{"formula": "AgAu2TeSe3Br", "sg": "Cm", "xc": "DFT (PBEsol)", "computed lowest direct band-gap energy E_dir [eV]": 0.576}
{"formula": "Y2InAlS6", "sg": "R3", "xc": "DFT (PBEsol)", "computed lowest direct band-gap energy E_dir [eV]": 2.086}